| compound | system | functional | remark | result |
|---|---|---|---|---|
| amorphous In-Ga-Zn oxide (In:Ga:Zn = 4:2:3) | O atom (bonded to 2 In, 1 Ga and 1 Zn at 1.97 to 2.23 Å), defect-free, quenched sample 2 | r2SCAN with semicore states | such values missed their lab check; a learned potential made the glass | ¹⁷O C_Q -3.35 MHz |
| amorphous multicomponent oxide with In, Ga and Zn cations in a mole ratio of 2:1:1 | O atom (neighbours Ga at 1.83 Å (which has 4 O), Zn at 1.92 Å (4 O), Zn at 1.98 Å (3 O); 2.83 Å from the defect) at interstitial H (charge -1; as H on metal; nearest metals Zn at 1.6 Å, In at 2.0 Å, In at 2.4 Å, Zn at 2.8 Å and Ga at 3.7 Å) | LAK on r2SCAN geometries | such values missed their lab check; a learned potential made the glass; usually not the lowest form at this charge; includes a lasting rearrangement of the glass | ¹⁷O C_Q 5.18 MHz; electric field gradient asymmetry parameter 0.74 |
| InGaZnO4 in the amorphous state | O atom (bonded to 1 In and 2 Ga; 2.88 Å from the defect) at an O vacancy holding one H (charge -1; as H on metal; the missing O was bonded to 1 Ga and 3 Zn; nearest metals Zn at 1.8 Å, Zn at 1.9 Å, Zn at 2.0 Å, Ga at 3.0 Å and In at 3.3 Å) | LAK on r2SCAN geometries | such values missed their lab check; a learned potential made the glass; it may ionize in a larger cell; metals trap two of the electrons, and in HSE06 such forms are almost never as stable as charge +1 | ¹⁷O C_Q 5.46 MHz |
| amorphous In-Ga-Zn oxide (In:Ga:Zn = 10:1:1) | O atom (bonded to 4 In; 3.72 Å from the defect) at interstitial H (charge -1; as H on metal; nearest metals In at 1.9 Å, In at 2.0 Å, Ga at 2.8 Å, Ga at 3.0 Å and In at 3.1 Å) | HSE06 on r2SCAN geometries | such values missed their lab check; a learned potential made the glass; usually not the lowest form at this charge | ¹⁷O C_Q -3.19 MHz |
| amorphous Ga-Zn-O with Ga:Zn = 1:1 | O atom (neighbours Zn at 1.95 Å (which has 4 O), Ga at 1.97 Å (4 O), Zn at 2.00 Å (4 O), Ga at 2.01 Å (4 O); 2.06 Å from the defect) at an O vacancy (charge +2; the missing O was bonded to 1 Ga and 2 Zn; nearest metals Ga at 1.8 Å, Zn at 2.1 Å, Zn at 2.2 Å, Ga at 3.2 Å and Zn at 3.5 Å) | HSE06 on r2SCAN geometries | such values missed their lab check; a learned potential made the glass | ¹⁷O C_Q 1.81 MHz; electric field gradient asymmetry parameter 0.43 |
| amorphous In-Zn-O with In:Zn = 5:1 | O atom (bonded to 3 In; 3.96 Å from the defect) at an O vacancy (charge +2; the missing O was bonded to 2 In and 1 Zn; nearest metals In at 1.9 Å, Zn at 2.0 Å, In at 2.2 Å, In at 3.0 Å and In at 3.2 Å) | LAK on r2SCAN geometries | such values missed their lab check; a learned potential made the glass; the structure isn't a minimum in HSE06 | ¹⁷O C_Q 3.31 MHz |
| amorphous In-Ga-Zn oxide (In:Ga:Zn = 1:2:1) | O atom (bonded to 3 In; 3.55 Å from the defect) at an O vacancy holding one H (charge -1; as H on metal; the missing O was bonded to 1 In, 2 Ga and 1 Zn; nearest metals Ga at 1.6 Å, In at 1.8 Å, Ga at 2.1 Å, Zn at 2.6 Å and Zn at 3.6 Å) | HSE06 on r2SCAN geometries | such values missed their lab check; a learned potential made the glass; metals trap two of the electrons, and in HSE06 such forms are almost never as stable as charge +1 | ¹⁷O C_Q 6.12 MHz |
| amorphous multicomponent oxide with In, Ga and Zn cations in a mole ratio of 4:1:1 | O atom (bonded to 3 In at 2.04 to 2.11 Å), undefected host, quenched structure no. 2 | r²SCAN | such values missed their lab check; a learned potential made the glass | ¹⁷O C_Q 4.41 MHz; electric field gradient asymmetry parameter 0.61 |
| amorphous In-Ga-Zn oxide (In:Ga:Zn = 1:3:2) | O atom (bonded to 2 Ga and 1 Zn at 1.84 to 1.98 Å), defect-free, quenched sample 4 | HSE06 on r2SCAN geometries | such values missed their lab check; a learned potential made the glass | ¹⁷O C_Q 6.16 MHz |
| amorphous In-Ga-Zn oxide (In:Ga:Zn = 3:1:1) | O atom (bonded to 3 In; 3.19 Å from the defect) at interstitial H (charge -1; as H on metal; nearest metals In at 1.8 Å, In at 2.2 Å, Ga at 2.9 Å, In at 3.0 Å and Zn at 3.7 Å) | r²SCAN | such values missed their lab check; a learned potential made the glass; usually not the lowest form at this charge; includes a lasting rearrangement of the glass | ¹⁷O C_Q 5.06 MHz; electric field gradient asymmetry parameter 0.28 |
| amorphous In-Ga-O with In:Ga = 1:1 | O atom (bonded to 3 In and 1 Ga; 2.90 Å from the defect) at an O vacancy holding one H (charge +1; as H on metal; the missing O was bonded to 3 In and 1 Ga; nearest metals Ga at 1.9 Å, In at 2.2 Å, In at 2.5 Å, In at 2.8 Å and In at 3.2 Å) | LAK on r2SCAN geometries | such values missed their lab check; a learned potential made the glass | ¹⁷O C_Q 1.99 MHz |
| amorphous Ga-Zn-O with Ga:Zn = 1:5 | O atom (bonded to 4 Zn; 2.76 Å from the defect) at interstitial H (charge -1; as H on metal; nearest metals Zn at 1.6 Å, Zn at 1.7 Å, Zn at 2.2 Å, Zn at 2.8 Å and Zn at 3.2 Å) | r²SCAN | such values missed their lab check; a learned potential made the glass; usually not the lowest form at this charge; includes a lasting rearrangement of the glass | ¹⁷O C_Q 3.06 MHz; electric field gradient asymmetry parameter 0.56 |
| amorphous In-Zn oxide (In:Zn = 1:3) | O atom (bonded to 1 In and 3 Zn; 2.73 Å from the defect) at interstitial H (charge -1; as H on metal; nearest metals Zn at 1.7 Å, Zn at 1.7 Å, Zn at 2.9 Å, In at 2.9 Å and Zn at 3.1 Å) | HSE06 on r2SCAN geometries | such values missed their lab check; a learned potential made the glass; usually not the lowest form at this charge; the sign means little, as η is near 1 | ¹⁷O C_Q -2.46 MHz |
| amorphous multicomponent oxide with In, Ga and Zn cations in a mole ratio of 2:1:2 | O atom (bonded to 1 Ga and 3 Zn; 3.67 Å from the defect) at interstitial H (charge +1; as a hydroxyl; nearest metals Zn at 2.5 Å, Zn at 2.5 Å, Zn at 2.5 Å, In at 2.6 Å and In at 2.7 Å) | r²SCAN | such values missed their lab check; a learned potential made the glass; the structure isn't a minimum in HSE06 | ¹⁷O C_Q 2.74 MHz; electric field gradient asymmetry parameter 0.72 |
| amorphous multicomponent oxide with In, Ga and Zn cations in a mole ratio of 5:1:6 | O atom (bonded to 3 In and 1 Zn at 1.95 to 2.30 Å), undefected host, quenched structure no. 1 | HSE06 on r2SCAN geometries | such values missed their lab check; a learned potential made the glass | ¹⁷O C_Q 3.03 MHz |
| amorphous multicomponent oxide with In, Ga and Zn cations in a mole ratio of 1:1:2 | O atom (bonded to 1 In, 1 Ga and 2 Zn at 1.88 to 2.28 Å), undefected host, quenched structure no. 2 | r2SCAN with semicore states | such values missed their lab check; a learned potential made the glass | ¹⁷O C_Q -3.69 MHz |